First-principles data

compound  system  theory  r(Ti-N), bond formed, in the product geometry [angstrom]
TiN(111), with a full layer of NH in the places of the next N  reaction N-TiF3* + NH3 → N-TiF2(NH2)* + HF (co-reactant's ligand exchange; following N-H* + TiF4 → N-TiF3* + HF; the grafted Ti is bonded to one N of the surface), surface supercell of 0.93 nm²  r2SCAN+rVV10  1.91